First-principles data

[r2SCAN+rVV10] SiO2(101) (α-cristobalite, 4.9 single silanols/nm²), band of the O-H stretch of OH bonded to Si (one mode per cell) at the reacting site before the step O-MoOCl3* + H2O → O-MoOCl2(OH)* + HCl (earlier: MoOCl4 binds at O-H and loses Cl as HCl), A_cell = 1.6 nm² (remark: not checked against measurements): I_IR per cell (E ⊥ surface) = 9.6 km/mol